Crystal	Symmetry	System	Method	Remark	Result
indium zinc oxide (amorphous, 1 In per 1 Zn)	-	16 O atoms (those within 4 Å of the defect) at an O vacancy holding two H (charge 0; as two H on metals; the missing O was bonded to 2 In and 1 Zn; nearest metals Zn at 1.9 Å, In at 2.0 Å, In at 2.1 Å, In at 3.1 Å and In at 3.4 Å)	r2SCAN	not checked against measurements; a learned potential made the glass; includes a lasting rearrangement of the glass	mean initial-state O 1s binding-energy shift (relative to the same atoms without the defect) -0.01 eV
gaseous MgCl(NHMe)	-	name: chloro(methylamido)magnesium	ωB97X-D3(BJ)	-	Mg-Cl distance 2.183 Å; Mg-N distance 1.880 Å; Cl-Mg-N angle 179 degrees
HfO2	Pca21	vacancy of Hf, net spin 1 μB at charge -3 and 0 μB at charge -4, in a metastable form at charge -4	r2SCAN	one charge is never the lowest (negative U); this method missed its lab check	transition level above valence band (-3/-4) 1.15 eV; transition level below conduction band (-3/-4) 3.78 eV
clean ruthenium (0001) surface	-	HfI4 adsorbed on a full inhibitor layer of butanal (bound by butanal → C4H7O* + ½ H2; 3.8 per nm²), lateral cell area: 1.57 nm²	transition-state theory on rev-vdW-DF2//r2SCAN+rVV10	not checked against measurements; it binds more strongly between the inhibitors; with estimated vibrations	log10 of the rate constant of molecular desorption in s⁻¹ (150 °C) 12.7
pristine α-Al2O3(0001)	-	ordered monolayer of the amine C6H7N (R-NH2 → RNH2*, R = phenyl)	BEEF-vdW on rev-vdW-DF2 geometries	not checked against measurements; a small difference, which magnifies errors	reaction energy per added molecule (on going from 2.56 to 3.41 per nm², negative if favourable) -1.6 eV; reaction energy per added molecule (on going from 3.41 to 5.11 per nm², negative if favourable) 0.3 eV
Si–Cl bond-breaking reaction in the aqueous acid hydrolysis of SiCl2(OH)-Cl by H3O⁺	-	3 additional explicit H₂O, etchant at 1 mol L⁻¹, associative reaction path	DLPNO-CCSD(T)/CBS//B3LYP-D4 plus ωB97M-V/SMD solvation	this method missed its lab check; probably too high, as the hydronium must stay beside the bond	Gibbs energy of the reactant complex relative to the separated reactants (25 °C) 37.0 kJ/mol; Gibbs energy of the first transition state relative to the separated reactants (Si-O forms, 25 °C) 78.6 kJ/mol; Gibbs energy of the first intermediate relative to the separated reactants (adduct, 25 °C) 72.4 kJ/mol; Gibbs energy of the second intermediate relative to the separated reactants (adduct, 25 °C) 70.1 kJ/mol; Gibbs energy of the third transition state relative to the separated reactants (Si-Cl breaks, 25 °C) 76.1 kJ/mol; Gibbs energy of the product complex relative to the separated reactants (25 °C) 34.0 kJ/mol
Q³ α-cristobalite SiO2(101) surface (4.9 SiOH nm⁻²)	-	band of the Si-O stretch of O bonded to In and Si (one mode per cell) at the reacting site after the step O-H* + InMe3 → O-InMe2* + CH4, lateral cell size 1.6 nm²	rev-vdW-DF2	the product may have lower forms	mean length of the stretching bonds 1.607 Å
interstitial C at the asymmetric 33.6° grain boundary (-2 -13 5)/(-3 -3 2) (Σ33) in bcc Mo	-	site ranked 32 of 76 from the most stable by a learned potential, 0.72 solute atoms per nm²	r2SCAN	not checked against measurements	segregation energy from its most stable site in bulk Mo (negative if bound) -1.13 eV
amorphous 5:1:6 indium-gallium-zinc oxide	-	O vacancy holding one H (charge 0; as H on metal; the missing O was bonded to 3 In and 1 Zn; nearest metals Zn at 1.9 Å, In at 2.5 Å, Zn at 2.6 Å, In at 2.6 Å and In at 2.8 Å)	HSE06 on r2SCAN geometries	not checked against measurements; a learned potential made the glass; the structure isn't a minimum in HSE06; it may ionize in a larger cell; this form is never the stable one in HSE06	standard deviation of the whole ESR pattern from In, Ga and H hyperfine splittings 351.9 mT; standard deviation of the whole ESR pattern from In, Ga and H hyperfine splittings (without the nucleus that adds most) 37.6 mT; participation ratio of the spin (as a share of a cell of about 160 atoms) 0.065
tetragonal P42/nmc phase of HfO2 in which strontium replaces 6.25% of the cations, filling consecutive cation planes normal to the polar phase's b axis one at a time, and 3.12% of the oxygen atoms are removed for charge balance	-	fully relaxed Hf30Sr2O62 supercell	HSE06	not checked against measurements; the tetragonal cell is distorted, and is tetragonal only on average	theoretical band gap (counting any defect levels) 5.64 eV
hydroxylated monoclinic ZrO2 (-111) surface with a bridging OH density of 4.5 nm⁻²	-	reaction [C4H8O]H* + Hf(NMe2)4 → [C4H8O]Hf(NMe2)3* + HNMe2 (Hf(NMe2)4 = tetrakis(dimethylamido)hafnium) at a full inhibitor layer of butanal (bound by butanal + H* → C4H9O*; 3.0 per nm²), less one molecule per cell,, lateral cell area: 1.33 nm²	rev-vdW-DF2//r2SCAN+rVV10	not checked against measurements; an unconfirmed saddle	transition-state energy (relative to the separated reactants) -0.60 eV; activation barrier (from the adsorbed state) 0.90 eV
the gas-phase dissociative ionization e⁻ + CHClI → CHCl + I⁺ + 2 e⁻	-	-	ωB97M-V//ωB97X-D3(BJ)	not checked against measurements; a ground state's spin is unsure	thermochemical threshold energy at 0 K 12.57 eV
atomic Si on the stepped Ir(211) surface	-	silicon coverage of 1.4 nm⁻², most stable position	rev-vdW-DF2	-	height of Si above the clean surface's top atoms 0.56 Å; distance from Si to the nearest Ir 2.44 Å; Bader charge of Si 0.79 e
cyclo[CH2CH2CH2CHCH] adsorbed on Sc/Si-terminated ScSi(010) (axes c < a < b)	-	-	r2SCAN+rVV10//rev-vdW-DF2	the same calculation in rev-vdW-DF2 missed its lab check on binding energies; the program warned about an electronic state	harmonic free energy of adsorption at 10 Pa (200 °C) 0.31 eV; harmonic free energy of adsorption at 10 Pa (300 °C) 0.57 eV; harmonic free energy of adsorption at 10 Pa (400 °C) 0.83 eV
cobalt disilicide	Fm-3m	substitutional Ag on the Si site	optB86b-vdW on r2SCAN geometries	not checked against measurements	solution energy (against bulk Ag and bulk Si) 2.47 eV
P21/c monoclinic phase of HfO2 with In dopants on 12.5% of cation sites and Nb co-dopants on 12.5%	-	σ = 0, single SQS configuration, Hf24In4Nb4O64	HSE06	not checked against measurements	theoretical band gap (counting any defect levels) 4.48 eV